First-principles data

Compound  Space group  Case  Method  Result
TiRe  -  (010)-oriented film, slab thickness ca. 9 Å, Miller indices {110} in the underlying cubic lattice, Al substitution at the outermost Ti positions  GGA-PBE  electron work function 4.6 eV
wurtzite InN  No. 186  indium-site gallium, substituted fraction x = 1/18  SevenNet-l3i5 (machine-learned potential)  ΔE_sub -0.9 eV